Q: What does PBEsol on r²SCAN+rVV10 geometries give for Sc/Nb-substituted BaZrO3 in the perovskite structure (1 Zr-site Sc and 1 Zr-site Nb per 8 f.u.) (most favorable arrangement found, cell and ions relaxed, space group C2/m, referred to pseudo-cubic axes a ≤ b ≤ c) (remark: not checked against measurements; its symmetry isn't settled)?
A: The avg. Ba Born effective charge (BEC, aa component) is 2.75 e, the mean Born charge of barium in the b direction is 2.75 e, the site-averaged BEC of Ba along c is 2.77 e, the avg. Zr Born effective charge (BEC, aa component) is 6.17 e, the mean Born charge of zirconium in the b direction is 6.17 e and the site-averaged BEC of Zr along c is 6.14 e.